First-principles data

formula; symmetry; case; method; remark; result
BaZnInGa2; Imm2; -; DFT (r2SCAN); -; density of states within about 0.2 eV of the Fermi level 0.347 states/eV per atom
ZrTiSn2S8; P2/m; As substituting for S (next to 2 Sn and 1 Zr), 1 in 16; DFT (LDA); doubtful: it relaxed to a cell whose proportions differ from the given one's by over 8%; substitution energy 1.87 eV